Within r2SCAN-D4//ωB97X-D3(BJ), the reactant complex of the gas-phase abstraction Ir(MeCp)(chd) + O → Ir(cyclo[C(CH2)CHCHCHCH])(chd) + OH (triplet; chd: 1,3-cyclohexadiene) (remark: not checked against measurements) is found to have a H − H(separated reactants) at 298 K of -201.3 kJ/mol. a free pair of neutral palladium and tin atoms (classical trajectories on the repulsive branch of the lowest potential curve found, at the stated c.m. energy) was studied in scalar-relativistic PBE0 (remark: not checked against measurements), where its MTCS at 100 eV equals 5.32 Å², its MTCS at 300 eV equals 3.47 Å², its MTCS at 1000 eV equals 1.94 Å² and its MTCS at 3000 eV equals 1.06 Å².